Calculated properties

With rev-vdW-DF2, we obtain for the (010) PtPd4Bi surface in C2/m (8.5 Å thin film) a calculated band gap of 0.0 eV.